DFT results

| formula | space group | system | functional | γ_surf [J/m^2] |
|---|---|---|---|---|
| NiZrGe(100) surface | #62 | spin-paired calculation | r²SCAN | 2.28 |
| MoV3O6(0001) surface | #146 | - | r²SCAN | 1.65 |